Calculated properties

| Crystal | Symmetry | Case | Method | Cleavage energy [J m-2] |
|---|---|---|---|---|
| Nb2W2O11 | R-3m | freestanding sheet, 2 layers thick | r2SCAN+D3(BJ) | 0.59 |